Simulation summary

Compound; Symmetry; System; Method; Remark; Mean electron effective mass [m_e]
MoCrO6; Amm2, #38; +1.5% (001) biaxial strain; DFT-PBEsol; -; 1.10
Ca2SO; P4/mmm, #123; -; vdW-DF-C09; -; 0.38
1T-SnSSe; -; +1.5% (0001) biaxial strain; DFT (LDA); -; 0.27
ferroelectric lithium tantalate; -; +1.2% (11-20) biaxial strain; DFT-PBEsol; -; 0.84
TaNbN2; Pc, #7; -; LAK; doubtful; 0.57
Cd5ZnS5Se; P2, #3; -; GLLB-SC; -; 0.16
sodium bismuth titanate (NaBiTi2O6); P4mm, #99; +1.5% biaxial (001) strain at constant perpendicular cell length; PW91; doubtful: it relaxed to a cell whose proportions differ from the given one's by over 8%; 0.95
SiGeN2O; Cc, #9; -; DFT-PBE; -; 0.43
PdZnPb2O6; R3; -; PW91; -; 1.50
Zn5S4Se; I-4m2, #119; +2.4% (001) biaxial strain; DFT-PBEsol; -; 0.15
Ga5AlP6; P3m1, #156; shear strain of +6.75% between the [0001] and [1-100] directions; DFT-PBEsol; -; 0.38
Ba2ZrPbO6; P4/mmm, #123; -; DFT-PBEsol; -; 0.21